Simulation summary

r2SCAN+rVV10 gives the (10-10) surface of PdNi5 (P-3m1) (11.0 Å film) (remark: doubtful: it includes the strain energy of another functional's geometry) a surface energy γ of 2.34 J m-2.
r2SCAN meta-GGA predicts that the point defect Fe_{Al} (5-fold site) in andalusite (Al2SiO5) (1/16 substitution) has a net spin magnetic moment per cell of 5 Bohr magnetons and a largest on-site spin moment of 3.964 Bohr magnetons.
SevenNet-0 (machine-learned potential) gives the (0001) surface of Cu3Si (P63/mmc) (10.2 Å film) a surface energy γ of 0.92 J m-2.
PBEsol+DMFT predicts that the point defect Cl_{Se} in Cu2PdGeSe4 (I-42m, No. 121) (1/16 substitution) has a largest screened d-shell local moment in the paramagnetic phase of 0.156 Bohr magnetons and a highest instantaneous on-site magnetic moment of the d electrons of 0.839 Bohr magnetons.
GGA-PBEsol gives the point defect Sb_{P} (site 3 of 3) in Al4NP3 (R3m, No. 160) (1/12 substitution) an energy of substitution of 2.02 eV.
PET-OMat-S (machine-learned potential) predicts that the point defect W_{Zr} (15-fold site) in Zr3AlN (Cmcm, No. 63) (1/18 substitution) has an energy of substitution of 1.58 eV.
GAM gives a neutral Pt vacancy in PtAu3Ag4 (P-1) (32-atom cell, from the pure elements) (remark: doubtful: it includes the strain energy of another functional's geometry) an E_form of 1.01 eV.
PET-OMat-S (machine-learned potential) gives a neutral Rb vacancy in RbK2I3 (P-3m1) (24-atom cell, from the pure elements) an E_form of 3.20 eV.